{"formula": "trigonal ordered NbSSe0.5Te0.5", "sg": "P3m1", "xc": "PBE+D3(BJ)", "volume [Å³ per atom]": 20.8}
{"formula": "tetragonal ordered W0.75Mo0.25S3", "sg": "P4/mmm", "xc": "LAK", "theoretical band gap [eV]": 0.00}
{"formula": "ScVO2F2", "sg": "C2/c", "xc": "r2SCAN meta-GGA", "largest spin moment on one atom [μB]": 1.880}
{"formula": "hexagonal Zr2InSi", "sg": "P63/mmc", "xc": "TPSS", "density of states within about 0.2 eV of the Fermi level [states/eV per atom]": 0.597}
{"formula": "RbFeTe2", "sg": "C2/c", "case": "+1.5% biaxial strain in the (100) plane", "xc": "WC", "largest spin moment on one atom [μB]": 2.865}
{"formula": "TiTe2", "case": "2D form", "xc": "GGA-PBEsol", "work function [eV]": 4.85}
{"formula": "tetragonal Ni3Hg2Ga", "sg": "P4/mmm", "xc": "GGA-PBE", "lowest optical phonon at the zone centre (negative if imaginary) [cm⁻¹]": 59.44}
{"formula": "rhombohedral Al2S3", "sg": "R-3c", "case": "+3% biaxial strain in the (0001) plane", "experiment": "unstrained Al2S3 (P61): band gap = 4.1 eV", "xc": "HSE06@PBE", "remark": "doubtful: the step to a band edge, which was taken from another method's bands, may not hold here", "theoretical band gap [eV]": 3.39}